Simulation summary

Q: What does r2SCAN meta-GGA give for the (10-10) surface plane of Al3As5O12 [R3, no. 146]?
A: The γ_surf is 0.44 J/m^2.

Task: estimate the r2SCAN meta-GGA result for the (001) surface plane of Na2Sn3O7 [P-1, no. 2] (alt. termination) (remark: may be polar).
Answer: γ_surf 0.81 J/m^2

Task: estimate the DFT (PBEsol) result for the (010) surface plane of B5CN4 [Pmma, no. 51].
Answer: γ_surf 3.00 J/m^2

Task: estimate the r²SCAN+rVV10 result for the (0001) surface plane of Li2BaMg2GeTe2 [R-3m, no. 166].
Answer: γ_surf 0.49 J/m^2

Task: estimate the r2SCAN meta-GGA result for the (20-21) surface plane of Ru2Ir3B3 [P-6m2, no. 187].
Answer: γ_surf 2.48 J/m^2

Task: estimate the r²SCAN+rVV10 result for the (0001) surface plane of CsScHf3N5 [R3m, no. 160].
Answer: γ_surf 0.21 J/m^2

Q: What does r2SCAN meta-GGA give for the (12-30) surface plane of hafnium(IV) nitride (Hf3N4) [P6_3/m, no. 176]?
A: The γ_surf is 1.50 J/m^2.

Q: What does r2SCAN meta-GGA give for the (12-2) surface plane of Ag5MgBeAl5Te12 [C2, no. 5]?
A: The γ_surf is 0.35 J/m^2.